DFT (r2SCAN) predicts that indium gallium antimonide (InGa2Sb3) (I-4m2, #119) (under biaxial strain of -1.2% in the (100) plane) has a lowest optical phonon frequency at Γ (imaginary shown as negative) of 43.84 cm⁻¹. rVV10 gives graphite (carbon) (P6_3/mmc, #194) a lowest optical phonon frequency at Γ (imaginary shown as negative) of 40.92 cm⁻¹. Stillinger-Weber (force field) predicts that Cd2SSe (R3m) (+0.5% biaxial strain in the (0001) plane) has a lowest optical phonon frequency at Γ (imaginary shown as negative) of 84.57 cm⁻¹. rigid-ion Morse (force field) gives ZnGe2O5 (Cmcm, #63) a lowest optical phonon frequency at Γ (imaginary shown as negative) of 94.79 cm⁻¹.